Simulation summary

1. CaCu2GaSi (I4mm, tetragonal): r2SCAN formation enthalpy -0.4 eV atom⁻¹
2. Sc2Au3Ag (P4mm): r2SCAN formation enthalpy -0.8 eV atom⁻¹
3. Ti3Rh2NiGaAl2 (Amm2, orthorhombic): SevenNet-0 (machine-learned potential) formation enthalpy -0.8 eV atom⁻¹
4. NbPtAl (F-43m, cubic): PET-MAD-S 1.6 (machine-learned potential) formation enthalpy -0.8 eV atom⁻¹